DFT results

With DFT-r2SCAN, we obtain for a Ga atom (bonded to 5 O; 3.96 Å from the defect) at an O vacancy (charge +2; the missing O was bonded to 2 In, 1 Ga and 1 Zn; nearest metals Zn at 2.5 Å, In at 2.5 Å, Ga at 2.7 Å, In at 2.8 Å and Zn at 3.1 Å) in glassy InGaZnO4 (remark: such values missed their lab check; a learned potential made the glass) a ⁷¹Ga NMR quadrupolar coupling parameter C_Q of -5.2 MHz and an electric-field-gradient (EFG) asymmetry η of 0.75.